{"compound": "MgO", "space_group": "Fm-3m, #225", "method": "r²SCAN+D4", "lattice parameter a [Å]": 4.194, "experimental value": "a = 4.216 Å (rocksalt, bulk crystal)"}